DFT results

crystal & symmetry & theory & density of states at the Fermi energy [per eV per atom] \\
\hline
hexagonal LaIr6Ge6 & P6/mmm & r2SCAN & 0.24 \\
hexagonal MgCu3 & P6_3/mmc & r2SCAN & 0.25 \\
orthorhombic Mg8Zn2Ga3 & Cmmm & r2SCAN & 0.38 \\
monoclinic Sc6GeAs2Te3 & C2/m & r2SCAN & 0.40 \\
tetragonal HfRu3Al2 & P4/mmm & r2SCAN & 0.64 \\
CrTa4S8 & P63/mmc & r2SCAN & 0.22 \\
tetragonal ZrTiAl2 & P4/mmm & r2SCAN & 0.48 \\
YMn2GaC & Cmcm & r2SCAN & 0.32 \\
tetragonal CrRhIr & I4mm & r2SCAN & 0.85 \\
triclinic Ag2PbBiF8 & P-1 & r2SCAN & 0.58 \\
tetragonal V4CoRh4 & I4/mmm & r2SCAN & 0.89 \\
hexagonal Tb5Ru19P12 & P-62m & r2SCAN & 0.42 \\
Hf3Au2Zn4 & C2/m & r2SCAN & 0.63 \\
monoclinic Pd3Ag2As2 & C2/m & r2SCAN & 0.31 \\
orthorhombic Sr2Ni4Ga3 & Cmce & r2SCAN & 0.52 \\
tetragonal YVSi & P4/nmm & r2SCAN & 0.41 \\
tetragonal Mg3Au4Ga & P4/mmm & r2SCAN & 0.25 \\
ErAu3 & Pmmn & r2SCAN & 0.32 \\
cubic Y3Pd20P6 & Fm-3m & r2SCAN & 0.43 \\
hexagonal LaPd2Al3 & P6/mmm & r2SCAN & 0.42 \\
TaW4Ge2Si8 & I4/mmm & r2SCAN & 0.15 \\
rhombohedral Pd4Al3Si & R3 & r2SCAN & 0.20 \\
Sr2YGeS5 & Cmc21 & r2SCAN & 0.038 \\
Y8Sn5Bi & I-4 & r2SCAN & 0.65 \\
orthorhombic CaPd3As & Imma & r2SCAN & 0.30 \\
cubic TiTaMnCo & F-43m & r2SCAN & 0.50 \\
YPt2B2C & I4/mmm & r2SCAN & 0.37 \\
orthorhombic Mg2AuZn3 & Fmmm & r2SCAN & 0.24 \\
monoclinic Ag4Al5 & C2/m & r2SCAN & 0.32 \\
LaSn5 & Immm & r2SCAN & 0.49 \\
tetragonal NbRh5Zn4 & P4/mmm & r2SCAN & 0.55 \\
tetragonal Sc2RuAg2 & I4/mmm & r2SCAN & 0.49 \\